DFT results

CdZnSnSe4 (space group No. 82), biaxially strained by +2% in the (001) plane
functional: PBEsol+D3(BJ)
V/N: 25.5 Å³/atom

Zn5SSe4 (space group No. 160)
functional: r²SCAN+D3(BJ)-ATM+SOC
formation energy: -0.87 eV atom⁻¹

Sr3BAsO3 (space group No. 194)
functional: DFT-r2SCAN
low-frequency dielectric constant: 11.5

Au2InPd2Sb (space group No. 115)
functional: DFT-r2SCAN
V/N: 20.7 Å³/atom

Cu2TlAlS4 (space group I-42m)
functional: PET-OMat-S (machine-learned potential)
remark: without LO-TO splitting
highest-frequency Γ mode without LO–TO splitting: 432 cm⁻¹

Sn3GeSe4 (space group Cm)
functional: DFT-HSE06
calculated bandgap: 1.17 eV

SnCdS2 (space group No. 164)
functional: PET-MAD-S 1.6 (machine-learned potential)
softest optical mode frequency at q = 0 (negative if unstable): 37.93 cm⁻¹

K3F2Cl (space group No. 164)
functional: WC
K0: 27 GPa

ZnZr3N (space group No. 47)
functional: r²SCAN+rVV10
near-Fermi-level density of states (DOS, window half-width ≈ 0.2 eV): 0.553 states/eV per atom

Ba2FeO3 (space group Immm)
functional: DFT-r2SCAN
remark: doubtful
polycrystalline shear modulus in the Voigt-Reuss-Hill approximation: 38.47 GPa
Young's modulus (Voigt–Reuss–Hill average): 100.7 GPa
Poisson's ratio (Voigt–Reuss–Hill average): 0.309
longitudinal wave velocity of the polycrystalline aggregate: 4.825 km/s
polycrystalline shear wave velocity: 2.535 km/s
elastic Debye temperature θD: 325.1 K

CaRu2P2 (space group No. 139), lattice fixed to that of CaCo2P2
functional: DFT-r2SCAN
near-Fermi-level density of states (DOS, window half-width ≈ 0.2 eV): 0.327 states/eV per atom

Y4MoAl3 (space group I4/mmm)
functional: DFT-r2SCAN
near-Fermi-level density of states (DOS, window half-width ≈ 0.2 eV): 0.608 states/eV per atom

H4FeO2Br2 (space group No. 12)
functional: DFT-PBEsol
formation energy: -0.90 eV atom⁻¹

GaAl4P4N (space group No. 1)
functional: DFT-r2SCAN
low-frequency dielectric constant: 10.6

Ni2AuAg (space group No. 225), lattice fixed to that of Ni2AuSn
functional: MACE-MPA-0 (machine-learned potential)
remark: without LO-TO splitting
highest-frequency Γ mode without LO–TO splitting: 166 cm⁻¹

YMn2Sn2 (space group No. 139), lattice fixed to that of YMn2Ge2
functional: DFT-HSE06
near-Fermi-level density of states (DOS, window half-width ≈ 0.2 eV): 0.242 states/eV per atom
spin polarization around the Fermi energy: -31.08 %
maximum atom-resolved spin moment: 4.026 Bohr magnetons

LaAuSe2 (space group No. 58), biaxially strained by -4.5% in the (010) plane
functional: WC
calculated direct band gap: 1.244 eV

RbLiCdSe2 (space group No. 119)
functional: PET-MAD-S 1.6+D3(BJ) (machine-learned potential)
elastic modulus C44: 10.00 GPa
Poisson's ratio (Voigt–Reuss–Hill average): 0.260
longitudinal wave velocity of the polycrystalline aggregate: 3.121 km/s
polycrystalline shear wave velocity: 1.776 km/s
elastic Debye temperature θD: 197.9 K

Ag2Au2SnPbO4 (space group No. 5)
functional: DFT-PBEsol
remark: doubtful
average ε∞: 9.703
static refractive index n(0) averaged over directions: 3.115

BaPd2Sn2 (space group No. 12)
functional: DFT-r2SCAN
formation energy: -0.75 eV atom⁻¹

Mg2LaZnP3 (space group No. 194)
functional: DFT-r2SCAN
reciprocal of the direction-averaged inverse hole effective mass: 0.287 m_0

Zr2InAl (space group No. 119)
functional: mBEEF
formation energy: -0.42 eV atom⁻¹

InAl2PAs2 (space group No. 119)
functional: DFT (LDA)
remark: doubtful
conduction-band effective mass: 0.12 m_0

TiSiO4 (space group I-4), +1% biaxial strain in the (001) plane
functional: SevenNet-0 (machine-learned potential)
V/N: 21.0 Å³/atom

Cs2SiH6 (space group No. 225)
functional: AM05
K0: 15 GPa

Li3BaSr2P3 (space group No. 155)
functional: PET-OMat-S+D3(BJ) (machine-learned potential)
formation energy: -0.95 eV atom⁻¹

NaLi2BiBr6 (space group No. 146)
functional: DFT-HSE06
V/N: 28.6 Å³/atom

Pb2Cd2S3Te (space group No. 8)
functional: DFT-PBEsol
remark: doubtful: this method may have relaxed the cell to another structure than the given one
softest optical mode frequency at q = 0 (negative if unstable): 42.57 cm⁻¹

CaLa2HfO6 (space group No. 146)
functional: DFT-PBEsol
lattice parameter along the a axis: 5.881 Å
c-axis lattice parameter: 14.63 Å
density ρ: 6.736 g cm⁻³
average nearest-neighbor distance: 2.162 Å

Cd2HgZnS4 (space group R3m), +3% uniaxial strain along [1-100], other dimensions held
functional: GW (G0W0 from r²SCAN)
calculated bandgap: 1.38 eV

Pd5Ag4 (space group No. 139)
functional: HISS
near-Fermi-level density of states (DOS, window half-width ≈ 0.4 eV): 0.331 states/eV per atom

NbTa2Ru3 (space group No. 65)
functional: r²SCAN+rVV10
formation energy: -0.24 eV atom⁻¹